{"formula": "Se2S", "sg": "P1, triclinic", "xc": "TASK", "remark": "doubtful", "hole eff. mass (directional harmonic avg.) [m_e]": 2.082}
{"formula": "SrPbLa2CoTe2O12", "sg": "R3", "case": "on the lattice of BaSrLa2CoTe2O12", "xc": "DFT-HSE06", "hole eff. mass (directional harmonic avg.) [m_e]": 4.588, "maximum site-projected spin moment [μB]": 2.716}
{"formula": "LuSF", "sg": "R-3m", "case": "+3.38% shear strain between [0001] and [11-20]", "xc": "DFT-PBEsol", "hole eff. mass (directional harmonic avg.) [m_e]": 0.500, "E(ε) − E(0) [meV per atom]": 1.857, "τ [GPa]": 0.987}
{"formula": "K2CdH4", "sg": "I4/mmm", "xc": "LAK", "remark": "doubtful", "hole eff. mass (directional harmonic avg.) [m_e]": 0.431}
{"formula": "Mg2ZnS2Se", "sg": "I4mm, tetragonal", "xc": "DFT-PBEsol", "hole eff. mass (directional harmonic avg.) [m_e]": 0.551, "median photon energy of the optical transitions [eV]": 5.421}
{"formula": "C2N2S", "sg": "Cmce, orthorhombic", "case": "at the lattice parameters of C2N2Se", "xc": "rVV10", "hole eff. mass (directional harmonic avg.) [m_e]": 2.145}
{"formula": "ZrSnPtS6", "sg": "P3m1, trigonal", "case": "under biaxial strain of +0.5% in the (0001) plane", "xc": "rev-vdW-DF2", "hole eff. mass (directional harmonic avg.) [m_e]": 1.483, "E(ε) − E(0) [meV per atom]": 0.487, "avg. in-plane stress (+ = tension) [GPa]": 0.838}
{"formula": "C5H3At2N", "sg": "Fmm2, orthorhombic", "xc": "r²SCAN+rVV10", "hole eff. mass (directional harmonic avg.) [m_e]": 0.906}
{"formula": "ordered Hf0.125Ti0.875O2", "sg": "P1, triclinic", "case": "uniaxial ε_[001] = +2%, ε_⊥ = 0", "xc": "DFT-PBEsol", "hole eff. mass (directional harmonic avg.) [m_e]": 1.531, "E(ε) − E(0) [meV per atom]": 3.611, "σ (uniaxial, tension positive) [GPa]": 5.794}
{"formula": "S", "sg": "P21/c", "case": "-2.4% uniaxial strain along [001]", "xc": "rev-vdW-DF2", "hole eff. mass (directional harmonic avg.) [m_e]": 1.111, "E(ε) − E(0) [meV per atom]": 0.667, "σ (uniaxial, tension positive) [GPa]": -0.299}
{"formula": "CsBiTe2", "sg": "R3m", "xc": "TASK", "remark": "doubtful", "hole eff. mass (directional harmonic avg.) [m_e]": 2.096}
{"formula": "ordered In0.4Al0.6As0.2P0.8", "sg": "R3m, rhombohedral", "xc": "revTPSS", "hole eff. mass (directional harmonic avg.) [m_e]": 0.272}
{"formula": "C7H6ClN3O4S2", "sg": "P1", "xc": "r²SCAN+D3(BJ)-ATM", "remark": "doubtful: the cell isn't fully relaxed", "hole eff. mass (directional harmonic avg.) [m_e]": 6.325}
{"formula": "CaSbNO2", "sg": "I4/mcm, tetragonal", "xc": "LAK", "hole eff. mass (directional harmonic avg.) [m_e]": 2.415}
{"formula": "tetragonal PTO", "case": "sheared by +0.75% between the [110] and [001] axes", "xc": "DFT-r2SCAN", "hole eff. mass (directional harmonic avg.) [m_e]": 0.540, "E(ε) − E(0) [meV per atom]": 0.120, "τ [GPa]": 0.386}
{"formula": "ordered In0.875Ga0.125Se0.5S0.5", "sg": "P3m1, trigonal", "case": "pressure: 2 GPa", "xc": "r²SCAN+D3(BJ)", "hole eff. mass (directional harmonic avg.) [m_e]": 0.287}
{"formula": "MgZnPI", "sg": "Pmm2, orthorhombic", "xc": "DFT-r2SCAN", "remark": "doubtful", "hole eff. mass (directional harmonic avg.) [m_e]": 0.679}
{"formula": "C18H10Cl2N2", "sg": "P2_1/c, monoclinic", "xc": "rVV10", "hole eff. mass (directional harmonic avg.) [m_e]": 3.177}
{"formula": "K2NaGeOF5", "sg": "I4mm, tetragonal", "case": "under biaxial strain of +0.75% in the (110) plane", "xc": "DFT-PBEsol", "hole eff. mass (directional harmonic avg.) [m_e]": 2.532, "E(ε) − E(0) [meV per atom]": 0.125, "avg. in-plane stress (+ = tension) [GPa]": 0.640}
{"formula": "ordered LiSn0.5Ge0.5S2", "sg": "Cm, monoclinic", "case": "under biaxial strain of -1.5% in the (100) plane", "xc": "DFT (LDA)", "remark": "doubtful", "hole eff. mass (directional harmonic avg.) [m_e]": 0.577}
{"formula": "LiLuO2", "sg": "I41/amd", "case": "+0.75% biaxial strain in the (110) plane", "xc": "DFT-r2SCAN", "hole eff. mass (directional harmonic avg.) [m_e]": 1.067, "E(ε) − E(0) [meV per atom]": 0.603, "avg. in-plane stress (+ = tension) [GPa]": 1.541}
{"formula": "NaLaHf2O6", "sg": "P4/mmm, tetragonal", "xc": "DFT-r2SCAN", "remark": "doubtful", "hole eff. mass (directional harmonic avg.) [m_e]": 1.599}
{"formula": "CdCl3", "sg": "C2, monoclinic", "xc": "DFT-HSE06", "remark": "doubtful", "hole eff. mass (directional harmonic avg.) [m_e]": 3.798}
{"formula": "MgHgCdS3", "sg": "P3m1, trigonal", "xc": "GLLB-SC", "hole eff. mass (directional harmonic avg.) [m_e]": 0.481}
{"formula": "C6H2F2N2O", "sg": "P2_12_12_1, orthorhombic", "xc": "TASK", "remark": "doubtful", "hole eff. mass (directional harmonic avg.) [m_e]": 8.426}
{"formula": "Rh2BiAsS2", "sg": "P21", "xc": "TASK", "hole eff. mass (directional harmonic avg.) [m_e]": 0.382}
{"formula": "C12H14Cl4N4O2Pt", "sg": "P-1", "xc": "HSE06+D3(BJ)", "remark": "doubtful", "hole eff. mass (directional harmonic avg.) [m_e]": 4.796}
{"formula": "Te2O2SeS", "sg": "Pm, monoclinic", "case": "under biaxial strain of +1% in the (001) plane", "xc": "r²SCAN+D3(BJ)", "hole eff. mass (directional harmonic avg.) [m_e]": 0.714, "median photon energy of the optical transitions [eV]": 4.142, "E(ε) − E(0) [meV per atom]": 0.983, "avg. in-plane stress (+ = tension) [GPa]": 0.856}
{"formula": "C8H6N2O2Se4", "sg": "P-1, triclinic", "case": "at the lattice parameters of C8H6N2O2S4", "xc": "EV93", "hole eff. mass (directional harmonic avg.) [m_e]": 0.411}
{"formula": "thortveitite-type scandium disilicate", "case": "pressure: 3 GPa", "xc": "MGGAC", "hole eff. mass (directional harmonic avg.) [m_e]": 3.137}
{"formula": "RbPbBr3 (rubidium lead bromide)", "sg": "Pnma, orthorhombic", "xc": "DFT-PBEsol", "hole eff. mass (directional harmonic avg.) [m_e]": 1.391}
{"formula": "SbAs7O12", "sg": "P1", "xc": "rev-vdW-DF2", "remark": "doubtful", "hole eff. mass (directional harmonic avg.) [m_e]": 2.024}